Simulation summary

AlN(10$\bar{1}$0) with one OH on each surface Al atom and one H on each surface N atom, Cl atom (bonded to Al; accepting an H bond from O; one of 3 alike) of intact adsorbed AlCl3, coverage 1.08 × 10¹⁴ cm⁻² / HSE06 ΔSCF on r2SCAN+rVV10 geometries (remark: not checked against measurements; the surface is metastable, as it has a lower form; a bond of the surface opens) / E$_B$(Cl 2p3/2) − E$_B$(Cl 2p3/2, Cl bonded to Al in AlCl$_3$ gas) -2.86 eV
bare Mo(110), Cl atom (bonded to 3 Mo of the surface; one of 4 alike) of reacted GeCl4 (split into Ge (on Mo) and 4 × Cl (on Mo)), coverage 0.89 per nm² / r2SCAN ΔSCF on r2SCAN+rVV10 geometries (remark: not checked against measurements; other products may be lower) / Cl 2p3/2 BE shift (after adding the work function of the surface without adsorbates, reference: Cl attached to Ge in GeCl$_4$ vapor) -2.60 eV / Cl 2p3/2 BE shift, initial-state part (adsorbate-free surface WF added, reference: Cl bonded to Ge in gas-phase GeCl$_4$) 0.36 eV / electronic relaxation part of the work-function-corrected chlorine 2p3/2 XPS shift vs. Cl attached to Ge in GeCl$_4$ vapour (Φ of the adsorbate-free surface added) -2.96 eV
hydroxylated monoclinic HfO2(-111), with 2.3 terminal OH and 2.3 bridging OH per nm², Cl atom (bonded to Al, and to Hf of the surface) of intact adsorbed AlMeCl2, coverage 0.76 per nm² / HSE06 ΔSCF on r2SCAN+rVV10 geometries (remark: not checked against measurements; a bond of the surface opens) / core-level Cl 2p3/2 binding-energy shift (relative to Cl bonded to Al in gaseous AlMeCl2) -2.14 eV
α-cristobalite SiO$_2$(101) surface with 4.9 single silanol groups per nm², Cl atom (in Cl4Ta; bonded to Ta) of the adsorbed product of the step O-H* + TaCl5 → O-TaCl4* + HCl, coverage 0.61 × 10¹⁴ cm⁻² / PBEsol ΔSCF on r2SCAN+rVV10 geometries (remark: not checked against measurements; the product may have lower forms) / Cl 2p3/2 BE shift from the 5-atom average of Cl bonded to Ta in gas-phase TaCl$_5$ -0.63 eV